According to PBEsol, the band of the O-C stretch of CH3 bonded to O (mixed with the Hf-O stretch of O bonded to C and Hf; the highest in wavenumber of 3 such; one mode per cell) at the reacting site before the step O-Hf(OMe)3* + H2O → O-Hf(OH)(OMe)2* + MeOH (earlier: Hf(OMe)4 monomer binds at O-H and loses OMe as MeOH) on α-cristobalite SiO2(101) surface with 4.9 single silanol groups per nm² (simulation cell of 1.6 nm²) (remark: not checked against measurements) has an infrared intensity (per cell, field normal to the surface) of 170 km/mol.